1. (010) K2MnP2S6 surface (P2_1/c), outermost layer K, subsurface S: r2SCAN+rVV10 Δz of surface K (positive away from the slab center) -0.41 Å